First-principles data

SrAgGe<sub>3</sub> [I4mm], (100) surface plane, film 4.5 angstroms in thickness by r2SCAN meta-GGA => average nearest-neighbor distance ⟨d<sub>NN</sub>⟩ 2.776 angstrom, slab thickness d between the centres of the outermost atoms 2.639 angstrom, minimum interatomic distance 2.599 angstrom
LaCrAs2 [R-3m], (11-20) surface, 6.0 Å film by r2SCAN meta-GGA => average nearest-neighbor distance ⟨d<sub>NN</sub>⟩ 2.656 angstrom, slab thickness d between the centres of the outermost atoms 4.334 angstrom, minimum interatomic distance 2.543 angstrom